DFT results

Calculations on 2H-MoS2 (P63/mmc) with a substitutional Br_S density of 7.7×10²⁰ cm⁻³ (2.08% of the S sublattice) (bulk layered crystal, periodic array of neutral dopants, at the undoped r2SCAN+rVV10 lattice, site symmetry 3m, no spin-orbit coupling) with LAK on r²SCAN+rVV10 geometries (remark: not checked against measurements; another form is close in energy, and other methods may prefer it) yield a proportion of the CBM wavefunction residing on Br of 1.5 % and a CBM spin splitting (minority − majority) of 0.062 eV.